H-terminated Si(110) (one H per surface Si atom), recoil ejection of SiH from the surface, recoil group: whole SiH, direction: outward normal, Si-Si bonds to surface: 3, depth of group's Si below highest atom: 1.22 Å, cell: 1.25 nm², temperature: 0 K; r2SCAN molecular dynamics (remark: not checked against measurements); outward kinetic energy left to the SiH once it has escaped (estimated after a recoil of 10.53 eV): 0.35 eV